Simulation summary

[optB88-vdW on rev-vdW-DF2 geometries] clean wz-ZnO(10-10) surface, ordered monolayer of the sulfonic acid C8H18O3S (R-SO3H → RSO3* + H*, R = octyl, H* on a surface anion), surface density 2.98 molecules per nm², 1 in each cell (remark: this kind of calculation missed its lab check; such changes were mostly too negative): change in work function on coating (the step in the vacuum level, with no band bending) = 0.11 eV